First-principles data

transition-state theory on optB88-vdW//r2SCAN+rVV10 run on clean Ru(0001), reaction Ru(chd)(CO)3 → Ru(chd)(CO)2* + CO* (Ru(chd)(CO)3 = tricarbonyl(1,3-cyclohexadiene)ruthenium) at a full inhibitor layer of ethanol (bound by EtOH → C2H5O* + ½ H2; 5.7 per nm²), A = 1.57 nm², P = 10 Pa (remark: not checked against measurements; a spectator ligand has slipped on or left its metal; from a constrained structure, not a true saddle; the inhibitors move aside, over an unknown barrier; the top may be a constrained point on the way into the layer; with estimated vibrations) finished: log10(r_net / s⁻¹) per site at 150 °C, competing reactions neglected = -6.5, log10(r_net / s⁻¹) per site at 250 °C, competing reactions neglected = -5.7, log10(r_net / s⁻¹) per site at 350 °C, competing reactions neglected = -5.1
transition-state theory on optB88-vdW//r2SCAN+rVV10 run on a-SiO2 with a Si-CH3 coverage of 4.1 nm⁻², reaction HfCp(NMe2)3 → Hf(C5H5)(NMe2)2* + NMe2* (opening one of the surface's Si-O bonds; HfCp(NMe2)3 = (cyclopentadienyl)tris(dimethylamido)hafnium), A = 1.45 nm², P = 10 Pa (remark: r2SCAN+rVV10 missed its lab check on sticking probabilities; an unconfirmed saddle; may include the release of crowding strain; one patch of a glass that a learned potential made; the product can fall back, so it assumes a further step that takes 1 s; the slab may have a lower form; with estimated vibrations) finished: log10(r_net / s⁻¹) per site at 150 °C, competing reactions neglected = -9.2, log10(r_net / s⁻¹) per site at 250 °C, competing reactions neglected = -10.5, log10(r_net / s⁻¹) per site at 350 °C, competing reactions neglected = -11.3, log10(r_net / s⁻¹) per site at 450 °C, competing reactions neglected = -11.9
transition-state theory on HSE06-D3(BJ)//r2SCAN+rVV10 run on amorphous Al2O3 with 7.2 OH per nm², reaction O-H* + MoCp2H2 → O-MoH2(C5H5)* + CpH (MoCp2H2 = bis(cyclopentadienyl)dihydridomolybdenum) at a full inhibitor layer of aniline (bound by aniline + OH* → C6H6N* + H2O; 4.5 per nm²), less one molecule per cell,, 1.11 nm² cell, gas at 10 Pa (remark: not checked against measurements; from a constrained structure, not a true saddle; one patch of a glass that a learned potential made; the final products' energy is unknown; the slab has a lower form; with estimated vibrations) finished: log10(r_net / s⁻¹) per site at 150 °C, competing reactions neglected = -67.4, log10(r_net / s⁻¹) per site at 250 °C, competing reactions neglected = -54.7, log10(r_net / s⁻¹) per site at 350 °C, competing reactions neglected = -46.0
transition-state theory on rev-vdW-DF2//r2SCAN+rVV10 run on β-Si3N4(0001) with 6.0 OH and 6.0 NH per nm², reaction O-H* + Hf(NMe2)4 → O-Hf(NMe2)3* + HNMe2 (Hf(NMe2)4 = tetrakis(dimethylamido)hafnium) at a full inhibitor layer of (dimethylamino)trimethylsilane (bound by SiMe3(NMe2) + H* → SiC3H9* + C2H7N; 2.0 per nm²), 1.50 nm² cell, gas at 10 Pa (remark: not checked against measurements; from a constrained structure, not a true saddle; the slab has a lower form; with estimated vibrations) finished: log10(r_net / s⁻¹) per site at 150 °C, competing reactions neglected = -14.3, log10(r_net / s⁻¹) per site at 250 °C, competing reactions neglected = -12.2, log10(r_net / s⁻¹) per site at 350 °C, competing reactions neglected = -10.7
transition-state theory on ωB97M-V//r2SCAN+rVV10 run on amorphous HfO2 film surface with an areal OH density of 6.7/nm², reaction [C5H13O2Si]* + Hf(NEtMe)4 → NEtMe* + [C5H13O2Si]Hf(NEtMe)3* (Hf(NEtMe)4 = tetrakis(ethylmethylamido)hafnium) at a full inhibitor layer of trimethoxy(propyl)silane (bound by Si(nPr)(OMe)3 + H* → SiC5H13O2* + CH4O; 2.5 per nm²), A = 1.19 nm², P = 10 Pa (remark: not checked against measurements; from a constrained structure, not a true saddle; one patch of a glass that a learned potential made; the final products' energy is unknown; with estimated vibrations) finished: log10(r_net / s⁻¹) per site at 150 °C, competing reactions neglected = -24.9, log10(r_net / s⁻¹) per site at 250 °C, competing reactions neglected = -21.5, log10(r_net / s⁻¹) per site at 350 °C, competing reactions neglected = -19.2
transition-state theory on rev-vdW-DF2//r2SCAN+rVV10 run on clean W(110), reaction SiH(NMe2)3 → SiH(NMe2)2* + NMe2* (SiH(NMe2)3 = tris(dimethylamino)silane) at a full inhibitor layer of (dimethylamino)trimethylsilane (bound by SiMe3(NMe2) → SiC5H14N* + ½ H2; 2.0 per nm²), A = 1.48 nm², P = 10 Pa (remark: not checked against measurements; an unconfirmed saddle; other bonds change too; the inhibitors move aside, over an unknown barrier; the product can fall back, so it assumes a further step that takes 1 s; with estimated vibrations) finished: log10(r_net / s⁻¹) per site at 150 °C, competing reactions neglected = -27.4, log10(r_net / s⁻¹) per site at 250 °C, competing reactions neglected = -25.4, log10(r_net / s⁻¹) per site at 350 °C, competing reactions neglected = -24.1